Computed values

HSE06 run on ordered Sr1.5Ca1.5Ga2P4 [C2] finished: avg. distance from Sr to its 6 NNs = 3.098 Å, avg. distance from Ca to its 6 NNs = 3.057 Å